DFT results

Nb2AsP (#44), +2% biaxial (001) strain at constant perpendicular cell length by AM05 (remark: doubtful) => D(E) averaged from about 0.2 eV below to about 0.2 eV above E_F 0.181 states/eV per atom
Al4Se3S (#156), lattice parameters set to Ga4Se3S values by PBE0@PBE => calculated VBM–CBM gap 2.35 eV